Computed values

formula & system & functional & nearest Cu neighbour distance from the Cl solute [Å] & Bader charge on the Cl solute atom [e] & V$_{Vor}$(Cl solute) [Å3] \\
\hline
Cl at the Σ17 (410) symmetric tilt grain boundary ([001] tilt axis) in fcc Cu & most favorable segregation site, 1 solute per 0.79 nm² & r2SCAN meta-GGA & 2.24 & -0.61 & 14.4 \\